Formula  Symmetry  Case  Theory  Remark  Result
Pt₃Ge₂  Cmcm, orthorhombic  after r2SCAN structural relaxation, unit cell with a < c < b  DFT (PBEsol)  -  (ρ₀λ)_a, constant mean free path 9.08 ×10⁻¹⁶ Ω m²; b-axis ρ₀λ figure of merit in the constant-mean-free-path approximation 17.1 ×10⁻¹⁶ Ω m²; c-axis ρ₀λ figure of merit in the constant-mean-free-path approximation 16.5 ×10⁻¹⁶ Ω m²; ratio λ/⟨σ⟩ of mean free path to direction-averaged conductivity (constant λ) 13.1 ×10⁻¹⁶ Ω m²
amorphous In-Ga-O with In:Ga = 1:2  -  O atom (bonded to 1 In and 3 Ga; 2.47 Å from the defect) at an O vacancy (charge 0; the missing O was bonded to 1 In and 3 Ga; nearest metals In at 1.8 Å, Ga at 1.9 Å, Ga at 2.3 Å, Ga at 2.3 Å and Ga at 3.2 Å)  HSE06 on r2SCAN geometries  such values missed their lab check; a learned potential made the glass  electric quadrupole coupling constant C_Q of the O-17 nucleus 2.85 MHz
Pt(PF3)4 adsorbed on α-cristobalite SiO2(101) with 4.9 single silanols per nm²  -  coverage 0.61 per nm², intact  RPBE-D3//r2SCAN+rVV10  the same calculation in r2SCAN+rVV10 missed its lab check  adsorption energy, defined as E(adsorbate/surface) − E(surface) − E(free adsorbate) -0.57 eV
pristine amorphous HfO₂ surface  -  reaction Hf(acac)* + Hacac(g) → Hf(acac)2* + H* (on O) at a top Hf atom (originally bonded to 5 O), 1.19 nm² slab cell  HSE06-D3(BJ)//r2SCAN+rVV10  not checked against measurements; a state may be metastable; crowded by its periodic images; one patch of a glass that a learned potential made  reaction energy ΔE for taking up the ligand -1.61 eV